First-principles data

Co2 Sc7 Se2 (Imm2)
functional: PBEsol
average volume per atom: 18.8 Å³ per atom

Al2 As4 In3 P1 (Imm2)
functional: HSE06
average volume per atom: 25.5 Å³ per atom